DFT results

With r2SCAN, we obtain for the CaB3O6H (100) surface [Pna21] (O-terminated, with H beneath) a surface energy of 0.9 J/m².